Task: estimate the HSE06 result for In4As3N [Pm-3m] (remark: doubtful: the cell and its end members may not have kept one structure).
Answer: energy relative to the composition-weighted average of InN and InAs in their Fm-3m forms 318.9 meV atom⁻¹

Q: What does LDA give for In2AsN [P4/mmm] (remark: doubtful: it includes the strain energy of another functional's geometry)?
A: The energy relative to the composition-weighted average of InN and InAs in their Fm-3m forms is 447.0 meV atom⁻¹.